Calculated properties

harmonic transition-state theory on rev-vdW-DF2 run on reaction Zr(CH3CH(CH2)CH3)Cp2Cl* → Zr(CH3C(CH2)CH3)Cp2Cl* + H* on Al-terminated D023-ZrAl3(110) (remark: this method missed its lab check on barriers) finished: log10(k_1/s⁻¹), forward step, T = 200 °C = 2.6, log10(k_1/s⁻¹), forward step, T = 300 °C = 4.4, log10(k_1/s⁻¹), forward step, T = 400 °C = 5.8, log10 of the reverse rate coefficient in s⁻¹ per surface site at 300 °C, for unit coverages of the reacting species = 5.1